First-principles data

## (1 0 0) orthorhombic SrO2 surface (Immm), t_film = 10.5 Å
PBEsol+D3(BJ) results
calculated smallest valence-to-conduction band gap at the same k-point: 1.879 eV

## monoclinic CaSb2F12 (C2), sheet, 2-layer slab
HSE06+D3(BJ) results
calculated smallest valence-to-conduction band gap at the same k-point: 7.387 eV

## (1 1 0) cubic FrAt surface (Pm-3m), t_film = 9.9 Å
HSE06 results
calculated smallest valence-to-conduction band gap at the same k-point: 3.249 eV

## monoclinic UB2O6 (C2), sheet, 2-layer slab
r²SCAN+D3(BJ) results
calculated smallest valence-to-conduction band gap at the same k-point: 2.846 eV

## (11-20) rhombohedral Y5CN4 surface (R-3m), t_film = 6.9 Å
HISS results
remark: doubtful
calculated smallest valence-to-conduction band gap at the same k-point: 0.987 eV

## CuAuRb2Te2, (100) film, approximately 8 Å thick, indexed in the ordered unit cell, with Cs on the outermost Rb sites
HISS results
calculated smallest valence-to-conduction band gap at the same k-point: 2.363 eV

## orthorhombic ordered Ba0.5Ca1.5Ge (Pmc21)
HISS+SOC results
calculated smallest valence-to-conduction band gap at the same k-point: 0.811 eV

## (0 1 0) orthorhombic CdS surface (Pmmn), t_film = 6.4 Å
r²SCAN results
calculated smallest valence-to-conduction band gap at the same k-point: 2.132 eV
lab value: bulk CdS (hexagonal, P63mc): band gap 2.42 eV

## (1 1 0) orthorhombic AgHS surface (Ama2), t_film = 4.3 Å
HSE12s results
calculated smallest valence-to-conduction band gap at the same k-point: 3.764 eV

## (0 1 0) orthorhombic ZnHg2S3 surface (Cmc21), t_film = 10.5 Å
HSEsol results
calculated smallest valence-to-conduction band gap at the same k-point: 1.715 eV

## LaOH (R-3m)
r²SCAN+D4+SOC results
calculated smallest valence-to-conduction band gap at the same k-point: 3.970 eV

## (11-20) trigonal ordered Ga0.5Al0.5P0.75As0.25 surface (P3m1), t_film = 3.9 Å
HSE06 results
calculated smallest valence-to-conduction band gap at the same k-point: 2.906 eV